antiperovskite Co3SnC in Pm-3m (vacancy: C) was studied in two-component LDA, where its positron weight inside a 2 Å radius of the carbon vacancy centre equals 48 %.